Compound & System & Theory & Remark & Result \\
\hline
gaseous Mo(allyl) & name: (allyl)molybdenum & ωB97M-V//ωB97X-D3(BJ) & not checked against measurements; a ground state's spin is unsure & adiabatic EA 0.56 eV; anion VDE 0.54 eV \\
gaseous ZrCl(NH2)3 & name: triamidochlorozirconium & r2SCAN-D4//ωB97X-D3(BJ) & not checked against measurements; the ion is at best metastable; a dipole-bound anion wouldn't show in this basis & adiabatic EA -0.11 eV \\
gaseous SiF3(OSiMe3) & name: trifluoro(trimethylsiloxy)silane & PBE0-D3(BJ)//ωB97X-D3(BJ) & not checked against measurements; the ion is at best metastable; a dipole-bound anion wouldn't show in this basis & adiabatic EA -0.58 eV \\
gaseous BH(CF3) & name: hydrido(trifluoromethyl)boron & ωB97M-V//ωB97X-D3(BJ) & not checked against measurements; a ground state's spin is unsure & adiabatic EA 1.20 eV \\
gaseous CF3CF2CO & - & ωB97M-V//ωB97X-D3(BJ) & not checked against measurements & adiabatic EA 1.78 eV \\
gaseous WCl4(C2H4) & name: tetrachloro(ethylene)tungsten & ωB97M-V//ωB97X-D3(BJ) & not checked against measurements; a ground state's spin is unsure & adiabatic EA 3.37 eV \\
gaseous GaH3(NH3) & name: amminetrihydridogallium & PBE0-D3(BJ)//ωB97X-D3(BJ) & not checked against measurements; the ion is at best metastable; a dipole-bound anion wouldn't show in this basis & EA (adiabatic, anion made up of loosely associated fragments) -0.27 eV \\
gaseous TiCl4(PH3) & name: tetrachloro(phosphine)titanium & ωB97M-V//ωB97X-D3(BJ) & not checked against measurements; far from the other functionals & adiabatic EA 3.05 eV; anion VDE 3.43 eV \\
gaseous MoSF & name: fluorosulfidomolybdenum & B2GP-PLYP-D3(BJ)//ωB97X-D3(BJ) & not checked against measurements; a ground state's spin is unsure & adiabatic EA 1.61 eV \\
gaseous SiH(NHMe) & name: hydrido(methylamido)silicon & PBE0-D3(BJ)//ωB97X-D3(BJ) & not checked against measurements; more diffuse functions might bind the anion more; the ion is at best metastable & adiabatic EA 0.09 eV; anion VDE 0.32 eV \\
gaseous OiPr & name: isopropoxyl radical & r2SCAN-D4//ωB97X-D3(BJ) & this method's mean absolute error is over its lab check's limit & adiabatic EA 1.67 eV \\
gaseous CuCl(thf) & name: chloro(tetrahydrofuran)copper & ωB97M-V//ωB97X-D3(BJ) & not checked against measurements & EA (adiabatic, anion made up of loosely associated fragments) 0.21 eV; VDE (fragmented anion, loosely held together) 1.65 eV \\
gaseous Hf(NH2)(NMe2)3 & name: amidotris(dimethylamido)hafnium & PBE0-D3(BJ)//ωB97X-D3(BJ) & not checked against measurements; the ion is at best metastable & adiabatic EA -0.68 eV; anion VDE 0.42 eV \\
gaseous [AlMe2Cl]2 & name: chlorodimethylaluminium dimer & r2SCAN-D4//ωB97X-D3(BJ) & not checked against measurements & adiabatic electron affinity (rearranged anion) 0.72 eV; anion VDE (rearranged anion structure) 3.23 eV \\
gaseous TeO2F & name: fluorodioxotellurium & ωB97M-V//ωB97X-D3(BJ) & - & adiabatic EA 4.33 eV \\
gaseous H2O2 & name: hydrogen peroxide & r2SCAN-D4//ωB97X-D3(BJ) & not checked against measurements & adiabatic electron affinity (rearranged anion) 1.24 eV; anion VDE (rearranged anion structure) 2.92 eV \\
gaseous Al(NCO) & name: (isocyanato)aluminium & PBE0-D3(BJ)//ωB97X-D3(BJ) & not checked against measurements; more diffuse functions might bind the anion more & adiabatic EA 0.36 eV; anion VDE 0.45 eV \\
gaseous Hf(NMe2)(NEtMe) & name: (dimethylamido)(ethylmethylamido)hafnium & ωB97M-V//ωB97X-D3(BJ) & not checked against measurements & adiabatic EA 0.01 eV \\
gaseous LaBr(NH2) & name: amidobromolanthanum & ωB97M-V//ωB97X-D3(BJ) & not checked against measurements & adiabatic EA 0.99 eV \\
gaseous Cu(NCMe) & name: (acetonitrile)copper & ωB97M-V//ωB97X-D3(BJ) & not checked against measurements & EA (adiabatic, anion made up of loosely associated fragments) 1.18 eV \\
gaseous TiCl2I & name: dichloroiodotitanium & ωB97M-V//ωB97X-D3(BJ) & not checked against measurements & adiabatic EA 2.43 eV \\
gaseous Ga(NHMe)3 & name: tris(methylamido)gallium & ωB97M-V//ωB97X-D3(BJ) & not checked against measurements; the ion is at best metastable & adiabatic EA -0.23 eV; anion VDE 0.65 eV \\
gaseous IrMeF & name: fluoro(methyl)iridium & PBE0-D3(BJ)//ωB97X-D3(BJ) & not checked against measurements; includes a large, rough spin-orbit shift; a ground state's spin is unsure & adiabatic electron affinity (rearranged anion) 2.13 eV \\
gaseous CF3OCHF2 & name: difluoromethyl trifluoromethyl ether & CCSD(T)//ωB97X-D3(BJ) & not checked against measurements & EA (adiabatic, anion made up of loosely associated fragments) 0.44 eV; VDE (fragmented anion, loosely held together) 5.65 eV \\